zinc-blende indium phosphide (space group F-43m), B at an interstitial site, charge +1, defect conc. 1E20 cm-3, w/o free-carrier scattering by r²SCAN + T-matrix and Boltzmann transport (remark: this method missed its lab check on dopants that give free carriers; the defect's scattering is probably a little low) -> phonon thermal conductivity at room temperature with mean free paths limited to 20 nm by boundary scattering 3.58 W m-1 K-1, phonon thermal conductivity at room temperature with mean free paths limited to 100 nm by boundary scattering 6.87 W m-1 K-1, phonon thermal conductivity at room temperature with mean free paths limited to 1000 nm by boundary scattering 11.5 W m-1 K-1
InAs (space group F-43m), intrinsic stacking fault on (111), with 2×10²⁰ free holes per cm³ by HSE06 on r²SCAN geometries (remark: not checked against measurements; the cell has little or no gap) -> fault energy per unit area 26.2 mJ/m²
P + Pd system (two neutral atoms in free space), lowest state identified, atoms colliding head-on, vs. initial relative kinetic energy by scalar-relativistic LDA (remark: not checked against measurements) -> closest-approach distance at 1 eV 1.603 Å, closest-approach distance at 3 eV 1.542 Å, closest-approach distance at 10 eV 1.409 Å, closest-approach distance at 30 eV 1.225 Å, closest-approach distance at 100 eV 0.994 Å, closest-approach distance at 300 eV 0.779 Å
In-doped rocksalt Al0.83Sc0.17N with 2.08% of the cation sites substituted, zero pressure, one Al39Sc8InN48 SQS by r²SCAN+rVV10 -> effective CN of N 5.8, d_mean(N), bond length 2.063 Å
the gas-phase reaction CHCCHO → CHCCO + H by a collision-limit estimate on r²SCAN-D4//PBE0-D3(BJ) with Lindemann falloff (remark: not checked against measurements) -> log k upper limit (base 10, k in s⁻¹) at 300 °C and 100 Pa N2 -14.6
amorphous indium gallium zinc oxide with an atomic ratio of In:Ga:Zn = 5:1:6, O atom (bonded to 3 In and 1 Ga; 3.51 Å from the defect) at an O vacancy holding one H (charge +1; as H on metal; the missing O was bonded to 1 In, 1 Ga and 2 Zn; nearest metals Ga at 1.8 Å, Zn at 2.0 Å, In at 2.1 Å, Zn at 2.7 Å and Zn at 3.0 Å) by r2SCAN meta-GGA (remark: such values missed their lab check; a learned potential made the glass) -> ¹⁷O quadrupolar coupling constant C_Q -1.98 MHz, EFG tensor asymmetry 0.76
N at the coincidence interface of W(001) with TiN(001), one solute atom per 0.80 nm², matched at 8:9 surface cells, rotated by 45°, TiN strained by -0.2% and -0.2% by r2SCAN meta-GGA (remark: this method missed its lab check; an idealized interface, with no sites tried inside the TiN) -> Rice-Wang ΔW_sep per solute, solute retained on the cleaved TiN surface (< 0 embrittling) 3.05 eV, ΔW_sep (solute on the TiN fracture surface) 0.61 J/m^2
cubic Y2O3 (space group Ia-3), Hf on Y's site next to N on O's site, charge +1, C1 symmetry by r2SCAN meta-GGA -> N–Hf bond length at the defect 2.131 Å, net μ_spin 1 μ_B